{"compound": "ZrCoSi", "space_group": "P21/m", "method": "PBEsol+DMFT", "largest lasting moment of a d shell in the paramagnet [μB]": 0.227, "largest instantaneous moment of a d shell [μB]": 1.447, "mass enhancement of the quasiparticles": 1.295}
{"compound": "NiAlGe", "space_group": "#216", "system": "Co replacing Ni (Co_Ni), on 1 of 8 sublattice sites", "method": "PBEsol+DMFT", "largest lasting moment of a d shell in the paramagnet [μB]": 0.117, "largest instantaneous moment of a d shell [μB]": 1.318}
{"compound": "Ru2IrCo2", "space_group": "#8", "method": "PBEsol+DMFT", "largest lasting moment of a d shell in the paramagnet [μB]": 0.525, "largest instantaneous moment of a d shell [μB]": 1.575, "mass enhancement of the quasiparticles": 1.559}
{"compound": "ZrCo2Ni4", "space_group": "#139", "system": "(101) slab, 7.3 Å thick", "method": "PBEsol+DMFT", "largest lasting moment of a d shell in the paramagnet [μB]": 1.046, "largest instantaneous moment of a d shell [μB]": 1.674, "mass enhancement of the quasiparticles": 2.274}